an O vacancy with added N near the interface of amorphous Al2O3 on amorphous InGaZnO4 (0.4 Å into the amorphous Al2O3 from interface 2) was studied in HSE (remark: one site in one model; this method missed its lab check), where its 14N isotropic hyperfine interaction at the main spin-bearing atom, charge state +3 equals 18.7 MHz.